Computed values

We ran DD-RSH-CAM on vanadium incorporated on the Al sublattice in Al7BN8 (Cm) (ordered compound, not a random alloy, Wyckoff site 4b, 4 × N at d_avg = 1.90 Å) and found that its shortest V–N separation, defect charge -1 is 2.04 Å, its Δr(V) from the lattice site, q = -1 is 0.18 Å, its shortest V–N separation, defect charge -2 is 2.03 Å, its Δr(V) from the lattice site, q = -2 is 0.28 Å, its shortest V–N separation, defect charge -3 is 2.10 Å and its Δr(V) from the lattice site, q = -3 is 0.33 Å.
When vanadium (V, which isn't a vacancy) on In's site in wurtzite InN (P63mc) is calculated with HSE06 hybrid DFT, the shortest V–N separation, defect charge +2 is 1.83 Å and the Δr(V) from the lattice site, q = +2 is 0.01 Å.